Simulation summary

diffusion of the pair of substitutional Si and a vacancy on Ta sites along the (0001) twin boundary in WC-type TaN by RPBE (remark: not checked against measurements; not relaxed in its magnetic state) => segregation energy from the same defect in bulk TaN (negative if bound) -1.04 eV